{"compound": "Sr₃CaH₈", "space_group": "No. 139", "method": "r²SCAN+D3(BJ)-ATM", "formation energy [eV/atom]": -0.65}
{"compound": "GaO", "space_group": "No. 139", "method": "BEEF-vdW", "formation energy [eV/atom]": -1.54}